{"formula": "211 MAX phase V2AlC", "case": "Cl_C center, on 1 of 8 sublattice sites", "xc": "r²SCAN", "substitution energy E_sub [eV]": 3.63}
{"formula": "Fe5Si3", "sg": "P6_3/mcm, hexagonal", "case": "Ni_Si center, on 1 of 12 sublattice sites", "xc": "MS-PBEl", "remark": "doubtful: it includes the strain energy of another functional's geometry", "substitution energy E_sub [eV]": 1.32}
{"formula": "VNi3Se4", "sg": "P-43m, cubic", "case": "Cr_Ni center, on 1 of 12 sublattice sites", "xc": "MACE-MPA-0 (machine-learned potential)", "substitution energy E_sub [eV]": 0.51}
{"formula": "ZrSSe", "sg": "Pm", "case": "Ta substituting for Zr (next to 4 S and 2 Se), 1 in 8", "xc": "r2SCAN+D3(BJ)", "substitution energy E_sub [eV]": 2.30}
{"formula": "Zr3TiSe8", "sg": "R-3m, rhombohedral", "case": "vanadium dopant on a Zr site, on 1 of 6 sublattice sites", "xc": "r2SCAN+D3(BJ)", "substitution energy E_sub [eV]": 2.66}
{"formula": "Hf2TiInN", "sg": "P4/mmm, tetragonal", "case": "W_Ti center, on 1 of 6 sublattice sites", "xc": "r²SCAN", "substitution energy E_sub [eV]": 1.71}
{"formula": "Fe3Ga2", "sg": "R-3m, rhombohedral", "case": "Ge_Ga center, on 1 of 14 sublattice sites", "xc": "r²SCAN", "remark": "doubtful: the reference from which the result counts may be unsound", "substitution energy E_sub [eV]": 0.32}
{"formula": "LiLa2AuO2Te2", "sg": "P-4m2, tetragonal", "case": "F_O center (site 2 of 2), on 1 of 8 sublattice sites", "xc": "r2SCAN+D3(BJ)", "substitution energy E_sub [eV]": 0.65}
{"formula": "LiLa2FeO6", "sg": "R-3, rhombohedral", "case": "Br_Fe center, on 1 of 4 sublattice sites", "xc": "vdW-DF-C09", "remark": "not the ground state; doubtful: it includes the strain energy of another functional's geometry", "substitution energy E_sub [eV]": 6.06}
{"formula": "In2Al3P5", "sg": "I-4m2, tetragonal", "case": "Sn_P center (next to 4 In), on 1 of 25 sublattice sites", "xc": "PBEsol", "substitution energy E_sub [eV]": 2.05}
{"formula": "NiAs-type AuSn", "case": "Bi_Au center, on 1 of 16 sublattice sites", "xc": "BEEF-vdW", "remark": "doubtful: it includes the strain energy of another functional's geometry", "substitution energy E_sub [eV]": 1.08}
{"formula": "CdZn5S4Te2", "sg": "P3m1, trigonal", "case": "P_S center (site 4 of 4), on 1 of 16 sublattice sites", "xc": "r2SCAN+SOC", "remark": "doubtful: it includes the strain energy of another functional's geometry", "substitution energy E_sub [eV]": 2.14}
{"formula": "Al2CO", "sg": "I-42d, tetragonal", "case": "N_O center, on 1 of 8 sublattice sites", "xc": "HSE06", "remark": "doubtful: it includes the strain energy of another functional's geometry", "substitution energy E_sub [eV]": 4.45}
{"formula": "FePt2Ni", "sg": "P4/mmm, tetragonal", "case": "Sn_Ni center, on 1 of 8 sublattice sites", "xc": "PBEsol", "substitution energy E_sub [eV]": -0.05}
{"formula": "Hf3Ge2", "sg": "P4/mbm", "case": "Ta substituting for Hf (6-fold site), 1 in 18", "xc": "PET-OMat-S (machine-learned potential)", "substitution energy E_sub [eV]": 0.62}
{"formula": "Cr3PdN", "sg": "R-3m, rhombohedral", "case": "Cu_Pd center, on 1 of 7 sublattice sites", "xc": "r²SCAN", "remark": "doubtful: it includes the strain energy of another functional's geometry", "substitution energy E_sub [eV]": -1.14}
{"formula": "Pd3Ag13", "sg": "Amm2", "case": "Pt substituting for Ag (site 4 of 7), 1 in 26", "xc": "SevenNet-0 (machine-learned potential)", "substitution energy E_sub [eV]": 0.06}
{"formula": "plattnerite (PbO2)", "case": "Pt_Pb center, on 1 of 8 sublattice sites", "xc": "r2SCAN+rVV10", "substitution energy E_sub [eV]": 1.31}
{"formula": "Ca4Ag2ZnGa", "sg": "R-3m, rhombohedral", "case": "Li_Ag center, on 1 of 8 sublattice sites", "xc": "r²SCAN", "substitution energy E_sub [eV]": 0.38}
{"formula": "Mg2Ir5B2Ge", "sg": "P4/mbm", "case": "C substituting for B, 1 in 8", "xc": "HSE06", "remark": "doubtful: it includes the strain energy of another functional's geometry", "substitution energy E_sub [eV]": 2.80}
{"formula": "Ta2WGe6", "sg": "C222, orthorhombic", "case": "Ga_Ge center (next to 5 Ge, 2 Ta and 3 W), on 1 of 24 sublattice sites", "xc": "PBEsol", "substitution energy E_sub [eV]": -0.31}
{"formula": "MgZn4", "sg": "C2/m, monoclinic", "case": "In_Zn center (site 1 of 2), on 1 of 24 sublattice sites", "xc": "r²SCAN", "remark": "doubtful", "substitution energy E_sub [eV]": 0.17}
{"formula": "CaYCuSTe2", "sg": "Cmcm", "case": "Sr substituting for Ca, 1 in 6", "xc": "PET-OMat-S (machine-learned potential)", "substitution energy E_sub [eV]": -0.32}
{"formula": "V3CoNi2Si3", "sg": "P3m1, trigonal", "case": "As_Si center (site 2 of 3), on 1 of 12 sublattice sites", "xc": "PBEsol", "remark": "doubtful: the cells may be in different spin or electronic states, so their differences needn't come from the stated change", "substitution energy E_sub [eV]": 0.41}